{"compound": "Ti-Co-Ni-Al compound Ti2CoNi3Al6", "space_group": "I4mm", "method": "MACE-MPA-0 (machine-learned potential)", "Voigt–Reuss–Hill shear modulus [GPa]": 81.77, "Young's modulus E in the Hill approximation [GPa]": 208.0, "ω_max(Γ) of the simulation cell [cm^-1]": 342.8, "ΔH_mix relative to TiNi2Al3 (P4/mmm) and TiCo2Al3 (P4/mmm) [meV per atom]": 2.660, "ν_H": 0.272, "longitudinal acoustic velocity (polycrystalline average) [km/s]": 7.130}
{"compound": "lanthanum gold oxide (LaAuO)", "space_group": "P4/nmm", "method": "GGA-PBEsol", "softest optical mode frequency at q = 0 (negative if unstable) [cm^-1]": 48.14}
{"compound": "HgAlSI", "space_group": "P3m1", "method": "DFT-LDA", "softest optical mode frequency at q = 0 (negative if unstable) [cm^-1]": 23.77}
{"compound": "zinc bismuth iodide (ZnBiI)", "space_group": "Cmcm", "method": "HSE06+D3(BJ)", "calculated direct band gap [eV]": 0.519}
{"compound": "indium gallium aluminum arsenide (InGaAlAs3)", "space_group": "P3m1", "method": "GFN1-xTB (tight binding)", "remark": "without LO-TO splitting", "highest optical phonon frequency at Γ [cm^-1]": 326}
{"compound": "HgZn3Se2Te2", "space_group": "P3m1", "method": "GGA-PBEsol", "bulk modulus B [GPa]": 52}
{"compound": "Li2InAlSe4", "space_group": "I-4", "method": "WC", "calculated band gap [eV]": 2.18}
{"compound": "lithium nitride (Li3N)", "space_group": "Pm-3m", "system": "-2% uniaxial strain along [001]", "observed": "unstrained Li3N (P6/mmm): band gap = 2.2 eV (300 K)", "method": "HSE", "calculated band gap [eV]": 1.67}
{"compound": "Pd-Sn compound Pd3Sn", "space_group": "Pmmn", "method": "PET-OMAD-S (machine-learned potential)", "softest optical mode frequency at q = 0 (negative if unstable) [cm^-1]": 73.67}
{"compound": "Mo-Cr-Fe compound Mo2Cr3Fe", "space_group": "R-3m", "system": "at 12 GPa", "method": "GGA-PBEsol", "softest optical mode frequency at q = 0 (negative if unstable) [cm^-1]": 150.4}
{"compound": "rubidium lead thallium bromide (RbPbTlBr6)", "space_group": "P312", "method": "HSE", "ΔE_f [eV atom⁻¹]": -1.07}
{"compound": "Ta-Pt-Ag compound TaPt2Ag", "space_group": "I4/mmm", "method": "HSEsol", "softest optical mode frequency at q = 0 (negative if unstable) [cm^-1]": 121.5}
{"compound": "barium rhenium hydride (Ba2ReH7)", "space_group": "Cm", "method": "HSE", "calculated band gap [eV]": 2.45}
{"compound": "tantalum aluminum carbide (Ta3AlC2)", "space_group": "P6_3/mmc", "system": "+1.5% uniaxial strain along [0001]", "method": "PET-OMAD-S (machine-learned potential)", "remark": "without LO-TO splitting", "highest optical phonon frequency at Γ [cm^-1]": 653}
{"compound": "Ba2 Br3 Cl1 H2", "space_group": "Pm", "method": "GGA-PBEsol", "total (electronic + ionic) dielectric constant": 8.9}
{"compound": "Rb2CaZnF6", "space_group": "Fm-3m", "method": "r²SCAN", "softest optical mode frequency at q = 0 (negative if unstable) [cm^-1]": 73.67, "⟨ε_∞⟩": 2.214, "zero-frequency electronic refractive index (directional average)": 1.488, "birefringence (n_e − n_o)": 0.000}